tetragonal rutile SnO2, point defect Tc_Sn, charge +1, spin 1, about C2h symmetry, nucleus: Sn with 6 O at 2.05 to 2.14 Å, 3.73 Å from the atom with the most spin, mean of 4 alike by DD-PBE0 on HSE06 geometries (remark: the isotropic part lacks core polarization) → ¹¹⁹Sn isotropic hyperfine parameter -35.2 MHz, anisotropic ¹¹⁹Sn hyperfine coupling constant b (A∥ = a + 2b) -2.78 MHz